Task: estimate the PET-OMat-S (machine-learned potential) result for Y2ScInGa2N6 [Cm] (remark: doubtful: the cell and its end members may not have kept one structure).
Answer: energy of mixing from Sc3InGa2N6 and Y3InGa2N6 in the Cm structure 13.37 meV/atom